Calculations on a-Hf₃₁.₇Lu₇.₉O₃₀.₂N₃₀.₂ with r²SCAN+rVV10 (remark: a learned potential made the glass) yield a dielectric constant (electronic part) of 5.91 and a relative permittivity εr (static) of 24.9.
With r²SCAN with HSE06's shift, we obtain for amorphous silicon-tellurium (32 at.% Si and 68 at.% Te) (remark: a learned potential made the glass) a refractive index (1550 nm) of 2.977.